Simulation summary

intermetallic CrMn2Ga in Fm-3m, neutral Mn vacancy (V_Mn), calculated in a cell of 32 atoms by PBEsol (remark: doubtful) => N(E) within ~0.4 eV of EF 0.880 states/eV per atom, degree of spin polarisation around EF -57.95 %
intermetallic MgCo3Al2 in P4/mmm by PET-OMat-S (machine-learned potential) => isotropic shear modulus μ (Hill approximation) 94.97 GPa, polycrystalline Young's modulus (Hill) 232.1 GPa, single-crystal elastic constant C11 243.3 GPa, single-crystal elastic constant C12 94.15 GPa, single-crystal elastic constant C13 88.75 GPa, single-crystal elastic constant C33 222.1 GPa
intermetallic TiAu2Zn2 in Cmcm by BEEF-vdW => N(E) within ~0.2 eV of EF 0.465 states/eV per atom
intermetallic Y3Au5 in P-62m, (10-10) surface, film thickness 18.9 Å by N12 => WF 3.15 eV
zirconium titanium tin sulfide (ZrTi2SnS8) in P2/m, neutral Sn-on-Ti antisite (Sn_Ti) (site 2 of 2), calculated in a cell of 24 atoms by LDA => calculated energy gap between occupied and unoccupied states 0.000 eV
intermetallic HfNi2ZnAl4 in I4/mmm by optB88-vdW => N(E) within ~0.4 eV of EF 0.378 states/eV per atom
Pt4PdCu4 in I4/mmm, neutral H interstitial, 27-atom cell, from the pure elements by r2SCAN+D3(BJ)-ATM+SOC => E_form 0.35 eV
SrNiSnGe2 in I4mm, neutral Sr vacancy, 25-atom cell by r²SCAN => N(E) within ~0.4 eV of EF 0.388 states/eV per atom
Ag2Cr2SiS6 in C2/m, (010) surface, 15.4 Å film by r²SCAN (remark: not the ground state) => E_vac − E_CBM 4.53 eV
intermetallic IrRhNi2 in I-4m2, (100) surface, film thickness 7.2 Å by LDA (remark: doubtful: it includes the strain energy of another functional's geometry) => surface energy per unit area 3.04 J/m^2
zirconium vanadium telluride (Zr2VTe6) in C2/m, freestanding sheet, layer count 1 by r2SCAN+D3(BJ) => avg. NN distance rNN 2.816 angstrom, out-of-plane distance between the outermost atoms 3.618 angstrom, unit cell dimension a 3.913 angstrom, lattice parameter b 19.95 angstrom
yttrium osmium silicide (YOs2Si2) in I4/mmm, neutral Si vacancy (V_Si), calculated in a cell of 25 atoms by HSE06 => N(E) within ~0.4 eV of EF 0.438 states/eV per atom